First-principles data

At the r2SCAN+SOC level, Mg2Pb4Se5Te [P-3m1, no. 164] shows a formation energy from the elements of -0.76 eV per atom.

At the MACE-MPA-0 (machine-learned potential) level, Hf2CrZn [P4/mmm] shows a lowest zone-center optical phonon frequency (negative if imaginary) of 68.98 cm⁻¹.

At the OFR2 level, Cr5Ta3 [Cmmm, no. 65] (+1.5% uniaxial strain along [010]) shows a mean atomic volume of 13.7 Å³/atom.

According to PET-OMat-S (machine-learned potential), Lu2S2Te [Immm] has a formation energy from the elements of -1.83 eV per atom.

At the AM05 level, Zr3InN [Pm-3m] (-3% uniaxial strain along [001], other dimensions held) shows a tension-positive uniaxial stress of -6.070 GPa.

At the HSE03 level, Al4AuCo2 [Imm2, no. 44] shows a mean atomic volume of 13.6 Å³/atom.

At the MACE-MPA-0 (machine-learned potential) level, Ru2PtAl3 [Cmmm] shows a polycrystalline shear modulus in the Voigt-Reuss-Hill approximation of 120.5 GPa, an isotropic Young's modulus in the Voigt–Reuss–Hill (VRH) scheme of 306.0 GPa, a Poisson's ratio (Voigt–Reuss–Hill average) of 0.270, a v_L (polycrystal) of 6.294 km s⁻¹, a transverse elastic wave velocity in the polycrystal of 3.532 km s⁻¹ and an elastic-constant Debye temperature T_D of 489.0 K.

In the lab, TiO2 (anatase, I41/amd) shows a hole mass of 0.8 m_e. At the MS2 level, pyrite-type titania shows a direction-averaged hole mass m_h (harmonic mean) of 0.804 m_0 and a median energy of optical transitions of 4.495 eV.

At the DFT (PBEsol) level, Pb2CN2Cl2 [C2/m] shows a lowest zone-center optical phonon frequency (negative if imaginary) of 49.91 cm⁻¹.

According to DFT (r2SCAN), Hf6C3N [C2, no. 5] has a mean atomic volume of 14.7 Å³/atom.

According to DFT (r2SCAN), cubic perovskite potassium niobium oxide (+2% uniaxial strain along [001]) has a median energy of optical transitions of 5.386 eV, a ΔE vs. the undeformed cell of 5.640 meV atom⁻¹ and a tension-positive uniaxial stress of 7.205 GPa.

At the DFT (LDA) level, Nb3WS7Te [Pm, no. 6] (at 3 GPa) shows a calculated band gap of 0.00 eV.